Computed values

a-InGaZnO₄, Ga atom (bonded to 4 O; 2.63 Å from the defect) at an O vacancy (charge +2; the missing O was bonded to 2 Ga and 1 Zn; nearest metals Ga at 2.1 Å, Zn at 2.2 Å, Ga at 2.6 Å, Zn at 3.0 Å and In at 3.2 Å) / LAK on r2SCAN geometries (remark: such values missed their lab check; a learned potential made the glass) / quadrupole coupling C_Q of ⁷¹Ga 18.2 MHz